Computed values

At the HSE06 on r2SCAN+rVV10 geometries level, a slab model of the orthorhombic Pca21 Hf0.5Zr0.5O2 (010) surface (free-standing, 8 cation layers) (c-axis polarization, alternating hafnium and zirconium planes, H2O uptake of 2 per 27 Å² per side) (remark: not checked against measurements; sensitive to the arrangement of H; the k-mesh can miss a band edge) shows an electron affinity measured from the bulk EC to the mean of the two surface vacuum levels of 2.28 eV.
At the HSE06 on r2SCAN+rVV10 geometries level, antipolar orthorhombic (Pbca) ZrO2 with N on 3.12% of the anion sites and Cl on 3.12% of the anion sites (Zr32O60N2Cl2 supercell, zero stress) (remark: not checked against measurements) shows a highest occupied level relative to that of the polar Pca2_1 phase, aligned at the anions of 0.02 eV and a conduction-band-minimum shift from the polar Pca21 phase's value, anion-aligned of -0.08 eV.
According to r2SCAN+rVV10, the reaction Si-O + NH3 → Si-NH2 + H-O of one molecule with one Si-O bond in borosilicate glass with four B to 15 Si (modelled as Si30B8O72) (at one 1.63 Å bond picked for a low transition state and for a low product, with the attacked Si bonded to 4 O, and the leaving O to 1 B and 1 Si at an angle of 137° to the bond) (remark: barely checked against measurements; the glass is a bond-switching model; probably about 0.2 eV too low, to judge by coupled cluster on molecules) has a saddle-point energy (isolated molecule + pristine glass taken as zero) of 0.27 eV and a barrier height from the molecule's lowest-energy configuration adjacent to the bond of 0.58 eV.
At the rev-vdW-DF2 level, conversion of surface-bound cyclo[CCCH2CH2CCCHCH] to cyclo[CCCH2CHCCCHCH] by O adatoms, with OH* as co-product, on Ir(100) (remark: this method missed its lab check) shows an activation energy Ea (reference: reactants adsorbed separately) of 1.15 eV.
At the HSE06 level, the W-H pair (W_Hf–H_i) in monoclinic hafnium(IV) oxide (M_tot = 1 μ_B at q = +2, M_tot = 2 μ_B at q = +1, metastable state at q = +1) (remark: the pair isn't bound at some charges; such values missed their lab check) shows an emission FWHM at 0 K for electron capture in charge state +2 of 0.56 eV.
At the rev-vdW-DF2 with HSE06 band edges level, Y on Al's site in InAl3As4 (P-43m) (an ordered alloy, with the pure elements as reservoirs) (remark: not checked against measurements) shows a defect formation energy at mid-gap of -0.15 eV and an equilibrium charge state for a mid-gap Fermi level of 0.00 e.
At the ωB97M-V/SMD//B3LYP-D4 with no outer waters level, [Sn(H3SiO4)(OH)(H2O)2](aq) (seesaw, singlet, ligand bound by 1 O, protonated at O ×3; ligand, in any protonation state: silicate) shows an intrinsic atomic orbital partial charge on tin of 1.11 e, an IAO charge on the H3SiO4 ligand of -0.72 e, an IAO charge on the hydroxide ligand of -0.55 e, a mean IAO fragment charge per aquo ligand of 0.08 e and a partial charge on the most positive H atom from intrinsic atomic orbital analysis of 0.425 e.
At the optB88-vdW//rev-vdW-DF2 level, the reaction H2* + Cl* → HCl* + H* on Si-terminated PtSi(011) (axes b < a < c) precovered with 6.3 Cl per nm² (1.58 nm² of surface per periodic cell) (remark: the same calculation in rev-vdW-DF2 missed its lab check on clean surfaces' barriers) shows a transition-state energy relative to that on the clean surface, both referenced to the gas phase of 0.96 eV.
At the r²SCAN level, Co interstitial at the perfect 60° dislocation in elemental silicon (Fd-3m) (Burgers vector 1/2⟨110⟩, line along ⟨110⟩, glide plane (111), core structure: glide set, with a 5/7 ring and its core atoms paired along the line, one defect per 15.4 Å of line) shows a d_min(Co–X) in bulk, X = any neighboring atom, charge state +1 of 2.41 angstrom, a q_Löwdin(Co), bulk, defect charge +1 of 0.77 e and a local magnetic moment of Co in the bulk host, charge state +1 (Hirshfeld partitioning) of 1.61 μ_B.
According to G0W0@ωB97X-D3(BJ)//ωB97X-D3(BJ), gaseous Ru(CO)2(NH3) (name: amminedicarbonylruthenium) (remark: not checked against measurements) has a binding energy of the occupied level numbered 1 from the HOMO, degenerate sets counted once of 6.4 eV, a binding energy of the occupied level numbered 2 from the HOMO, degenerate sets counted once of 7.6 eV, a binding energy of the occupied level numbered 3 from the HOMO, degenerate sets counted once of 7.9 eV, a binding energy of the occupied level numbered 4 from the HOMO, degenerate sets counted once of 8.9 eV, a binding energy of the occupied level numbered 5 from the HOMO, degenerate sets counted once of 13.0 eV and a binding energy of the occupied level numbered 6 from the HOMO, degenerate sets counted once of 14.2 eV.
According to HSE06, the C-Fe pair (C_O–Fe_Ga) in beta-gallium sesquioxide (charge +1, spin 2, on the Ga site with 6 O at a mean 2.00 Å and the O site with 3 Ga at a mean 1.87 Å, about Cs symmetry, nucleus: Ga with 6 O at 1.93 to 2.08 Å, 3.08 Å from the atom with the most spin, mean of 2 alike) (remark: may be spin-contaminated; the isotropic part lacks core polarization) has a principal value of A(⁶⁹Ga) closest to zero of 4.29 MHz, a ⁶⁹Ga principal hyperfine coupling constant (second largest in magnitude) of 4.68 MHz and a ⁶⁹Ga principal hyperfine coupling constant (largest in magnitude) of 6.96 MHz.
At the HSE06 on r2SCAN geometries level, an In atom (bonded to 5 O at 2.04 to 2.22 Å) in a-In2O3 (quenched, defect-free, sample ID 7) (remark: such values missed their lab check, which had only other elements; a learned potential made the glass) shows a ¹¹⁵In quadrupolar coupling constant C_Q of -178 MHz.
According to PBEsol on rescaled r2SCAN geometries, a substrate-free layer, 1.07 nm thick, parallel to the (10-11) plane of vanadium disilicide (P6222) (23 atomic planes, both surfaces truncated at the Si plane 0.60 Å above the next Si plane) (remark: functionals differ widely on its moments) has a max. site magnetic moment of 0.00 μ_B.
At the rev-vdW-DF2 level, the band of the antisymmetric Si-C stretch of CH3 bonded to Si (mixed with the skeletal bend at Si bonded to two C and two O; rock of CH3 bonded to Si; one mode per cell) at the reacting site after the step O-H* + SiMe3(OEt) → O-SiMe2(OEt)* + CH4 on amorphous SiO2 surface carrying 4.1 × 10¹⁴ OH/cm² (cell covering 1.5 square nanometres) (remark: such values missed their lab check in r2SCAN+rVV10; one small patch, and a learned potential made the glass; the product may have lower forms) shows a harm. freq. of 802 1/cm.
According to ωB97X-D3(BJ), the reactant complex of the gas-phase ligand exchange TaH3Cp2 + AlCl3 → TaH3CpCl + AlCpCl2 (singlet) has an Al–C distance (bond formed in the reaction) of 3.25 angstrom and a Mayer bond order of the new Al–C bond made by the reaction of 0.03.
At the PBEsol level, Zn_4/F-TiN(111) (full F layer on the next N sites) (unreacted with the surface) (remark: the same calculation in r2SCAN+rVV10 missed its lab check; an idealized termination) shows an E(heaped or upright) − E(flat-lying) of -0.70 eV.
At the rev-vdW-DF2 level, SiH3SiH2SiH2 adsorbed on Si-terminated MnP-type RhSi(011) (axes b < a < c) precovered with 8.8 Cl per nm² (1.58 nm² cell) shows a shortest interfacial Si–Rh bond, adsorbate Si to surface Rh of 2.38 angstrom, a shortest interfacial H–Rh bond, adsorbate H to surface Rh of 1.63 angstrom, a shortest bond between an Si atom of the adsorbate and an Si atom of the surface of 2.87 angstrom, a longest Si-H bond length in the adsorbate of 1.85 angstrom and a max. Si-Si bond length (adsorbate) of 2.39 angstrom.
At the harmonic transition-state theory on RPBE//rev-vdW-DF2 level, the reaction AlH(CH3)2* → AlH(CH3)* + CH3* on Al-terminated γ-TiAl(110) precovered with 10.2 CH3 per nm² (1.37 nm² of surface per periodic cell) (remark: the layer has a lower arrangement that the search missed; the surface itself rearranges; the layer rearranges into a higher form than its reference, and a lower one may exist; may include a further rebuilding of the surface; may be too fast, as any rise to the separated fragments isn't counted) shows a log10 of the reactive uptake coefficient at 300 °C, excluding site blocking by the layer of -40.2.
According to G0W0@ωB97X-D3(BJ)//ωB97X-D3(BJ), gaseous NiCl2(AsH3) (name: (arsine)dichloronickel) (remark: not checked against measurements) has a binding energy of the occupied level numbered 13 from the HOMO, degenerate sets counted once of 12.8 eV, a binding energy of the occupied level numbered 14 from the HOMO, degenerate sets counted once of 13.0 eV, a binding energy of the occupied level numbered 15 from the HOMO, degenerate sets counted once of 13.2 eV, a binding energy of the occupied level numbered 16 from the HOMO, degenerate sets counted once of 13.8 eV, a binding energy of the occupied level numbered 17 from the HOMO, degenerate sets counted once of 14.1 eV and a binding energy of the occupied level numbered 18 from the HOMO, degenerate sets counted once of 14.2 eV.
According to LAK ΔSCF on r2SCAN geometries, a Ga atom (neighbours O at 1.80, 1.85, 1.89 and 1.93 Å; nearest metal In at 2.92 Å; 1.67 Å from the defect) at an O vacancy (charge +2; the missing O was bonded to 1 In and 2 Ga; nearest metals Ga at 1.7 Å, Ga at 2.2 Å, In at 2.3 Å, Zn at 3.1 Å and In at 3.3 Å) in amorphous In-Ga-Zn-O (In:Ga:Zn = 2:1:1) (remark: not checked against measurements; a learned potential made the glass; includes a lasting rearrangement of the glass; without the cell's charged background, about 0.2 eV higher per unit of positive charge) has a Ga 2p core-level shift (CLS) from the mean Ga binding energy in the pristine film of 0.28 eV.
At the HSE06 on r2SCAN geometries level, an O atom (bonded to 4 Zn at 1.88 to 2.02 Å) (the higher in coupling of 2 such) in amorphous oxide of In and Zn in the atomic ratio 1:5 (quenched, defect-free, sample ID 6) (remark: such values missed their lab check; a learned potential made the glass) shows a nuclear quadrupole coupling constant C_Q of ¹⁷O of 1.43 MHz.
At the ωB97M(2) with measured sublimation enthalpies and rev-vdW-DF2's formation energy of the solid level, the reaction Ni(EtCp)2(g) + 2/3 Si3H8(g) → NiSi2(s) + 2 cyclo[C(CHCH3)CHCHCHCH](g) + 11/3 H2(g) (remark: the same calculation in ωB97M-V missed its lab check) shows a 298 K reaction enthalpy of 0.84 eV.
At the rev-vdW-DF2 level, the SiH2I2 adsorbate on the Si termination of TaSi2(10-12) with an existing N(CH3)2 adlayer (3.9 N(CH3)2 nm⁻²) (1.53 nm² of surface per periodic cell) (remark: an adsorbed state may be short-lived; it may split as it lands) shows a total net Bader charge summed over the adsorbate atoms of 0.03 e, an adsorption-induced work function shift Δφ of 0.01 eV and a highest harmonic vibrational frequency of the adsorbate of 2197 1/cm.
At the RPBE on r2SCAN geometries level, Re diffusion via vacancies in titanium trialuminide (I4/mmm) (Re substituting for Al together with an Al vacancy as the initial state, whose lowest-energy solute-vacancy complex places Re on an Ti site) (remark: not checked against measurements; the host rearranges differently round the pair and the lone vacancy) shows a solute–vacancy binding enthalpy at 0 K (positive when the pair is bound) of 0.69 eV.